DFT results

## amorphous SiO2 surface at a coverage of 4.1 OH per nm², O atom (in C7H8OSi; bonded to C and Si; accepting an H bond from O) of the adsorbed product of the step O-H* + O-SiPh(OMe)2* → (O)2SiPh(OMe)* + MeOH (earlier: SiPh(OMe)3 binds at O-H and loses OMe as MeOH), surface concentration Γ = 0.69 nm⁻²
HSE06 ΔSCF on r2SCAN+rVV10 geometries results
remark: its lab check passed, but had no case like this; one small patch, and a learned potential made the glass; the surface is metastable, as it has a lower form; the product may have lower forms
O 1s BE (vs. E_vac of the adsorbate-free surface, one-point calibration to experiment): 538.34 eV
ΔBE(O 1s) vs. the substrate peak: 0.17 eV